- cubic perovskite ScRh₃B: GGA-PBE average DOS within approximately ±0.4 eV of the Fermi level 0.533 states/eV per atom
- PtZn2 (Fm-3m), neutral Pt vacancy, 24-atom cell, Zn-rich: r²SCAN (remark: doubtful) energy of formation 0.9 eV
- trigonal Ga₃Al₅As₈ (P3m1), Ge incorporated on the Ga sublattice (GeGa) (site 2 of 3), on 1 of 9 sublattice sites: GGA-PBE lattice constant a 4.060 Å, c 26.70 Å, average nearest-neighbor distance at the 4-coordinate dopant site 2.556 Å, atomic volume change ΔΩ/Ω_0 0.433 %
- orthorhombic Nb₂MoReS₈ (Pmm2), neutral Nb vacancy (VNb) (site 2 of 2), pure-element reservoirs, 24-atom supercell: r2SCAN+D3(BJ) energy of formation 7.9 eV